Relaxed structures from a DFT study of the reaction Rh(CH2CHCH2)(CO)2* → Rh(CO)2* + CH2CHCH2* on Si-terminated MnP-type RhSi(011) (axes b < a < c) precovered with 3.8 CH2CHCH2 per nm²

They can include metastable forms and reference structures, such as a clean host or a free molecule. Learned potentials proposed many of the starting structures, and made any amorphous part.

A slab (C18H30Rh48Si48), relaxed in rev-vdW-DF2 with the first 48 atoms held:
144
Lattice="13.2151 0 0 -5.5688 11.9845 0 0 0 25" pbc="T T F"
Si 12.645 1.027 6
Si 5.431 1.414 6
Si 7.949 4.023 6
Si 0.735 4.41 6
Si 3.253 7.019 6
Si 9.255 7.406 6
Si -1.443 10.016 6
Si 4.559 10.403 6
Rh 10.353 0.718 6.726
Rh 1.421 2.201 6.726
Rh 5.657 3.714 6.726
Rh 9.94 5.197 6.726
Rh 0.961 6.71 6.726
Rh 5.244 8.194 6.726
Rh -3.735 9.707 6.726
Rh 0.548 11.19 6.726
Rh 3.475 0.243 6.992
Rh 7.711 1.756 6.992
Rh -1.221 3.239 6.992
Rh 3.015 4.752 6.992
Rh 7.298 6.235 6.992
Rh -1.681 7.748 6.992
Rh 2.602 9.231 6.992
Rh 6.838 10.744 6.992
Si 3.701 2.543 7.718
Si 9.702 2.93 7.718
Si -0.995 5.539 7.718
Si 5.006 5.926 7.718
Si 7.524 8.535 7.718
Si 0.31 8.922 7.718
Si 2.828 11.531 7.718
Si -4.386 11.918 7.718
Si 0.161 2.173 8.795
Si 6.162 2.559 8.795
Si 8.68 5.169 8.795
Si 1.466 5.556 8.795
Si 3.984 8.165 8.795
Si -3.23 8.552 8.795
Si -0.712 11.161 8.795
Si 5.289 11.548 8.795
Rh 6.848 0.35 9.521
Rh 11.084 1.863 9.521
Rh 2.152 3.346 9.521
Rh 6.388 4.859 9.521
Rh -2.544 6.343 9.521
Rh 1.692 7.856 9.521
Rh 5.975 9.339 9.521
Rh -3.004 10.852 9.521
Rh 8.431 2.936 9.697
Rh -0.464 4.394 9.715
Rh 8.06 7.386 9.715
Rh -0.944 8.934 9.73
Rh 7.562 11.919 9.705
Rh 4.256 1.421 9.768
Rh 3.762 5.958 9.778
Rh 3.368 10.402 9.757
Si 9.105 0.739 10.441
Si 8.257 9.709 10.448
Si 1.941 1.066 10.473
Si 4.429 3.723 10.5
Si 10.453 4.086 10.45
Si -0.284 6.714 10.477
Si 5.777 7.071 10.51
Si 1.029 10.077 10.549
Si 5.626 0.343 11.695
Si 11.657 0.808 11.686
Si 0.893 3.422 11.655
Si 6.913 3.79 11.68
Si 9.48 6.393 11.713
Si 2.254 6.732 11.693
Si 4.785 9.34 11.672
Si -2.403 9.803 11.72
Rh 3.285 0.145 12.237
Rh 7.708 1.531 12.159
Rh -1.42 3.165 12.179
Rh 3.006 4.507 12.227
Rh 7.126 6.162 12.219
Rh -1.681 7.559 12.199
Rh 2.415 9.11 12.193
Rh 6.853 10.556 12.157
Rh 0.672 1.125 12.439
Rh 9.167 4.124 12.386
Rh 0.273 5.575 12.435
Rh 8.855 8.584 12.387
Rh 4.155 11.516 12.394
Rh 5.005 2.514 12.543
Rh 4.475 7.097 12.563
Rh -0.178 10.124 12.682
Si 2.654 2.305 13.035
Si 9.888 1.96 13.164
Si 6.634 8.339 13.209
Si 1.929 11.262 13.237
Si 5.226 4.933 13.254
Si -2.019 5.296 13.284
Si 0.537 7.846 13.272
Si -4.197 10.892 13.279
C 5.994 1.903 14.588
H 7.056 2.17 14.584
H 3.28 8.765 14.633
H 5.751 0.849 14.694
C 3.666 7.749 14.733
C 4.122 11.87 14.655
H -1.755 8.643 14.833
H 4.891 11.112 14.83
C 5.051 2.858 14.918
H 2.934 6.958 14.903
C 10.109 1.289 14.951
C 4.991 7.536 15.047
C -0.751 9.051 15.001
C -0.579 10.42 15.017
H -1.44 11.085 14.984
C 2.714 11.465 15.009
C 5.359 4.304 15.083
C 6.08 8.529 15.05
H 11.176 1.38 15.202
H 4.066 2.519 15.25
C -2.276 5.327 15.206
C 0.357 8.073 15.183
H 5.747 9.558 15.241
C -4.155 10.802 15.221
H 8.971 4.356 15.359
H 5.284 6.541 15.369
H -1.734 4.425 15.546
H 6.374 4.471 15.479
H -3.38 10.076 15.514
H 8.082 10.383 15.506
H 2.691 10.499 15.538
H 0.334 10.828 15.451
H 7.779 0.234 15.636
C 9.511 5.28 15.609
H -1.776 6.209 15.633
H 9.496 1.799 15.712
H 4.621 4.785 15.741
H 0.064 7.157 15.71
H 6.897 8.265 15.734
H 1.24 8.521 15.655
C 1.621 0.147 15.848
H 2.638 0.555 15.791
C 8.841 6.274 16.206
C 0.666 0.896 16.415
H 12.854 0.533 16.5
H 7.785 6.175 16.462
H 9.331 7.215 16.471
H 0.877 1.888 16.817
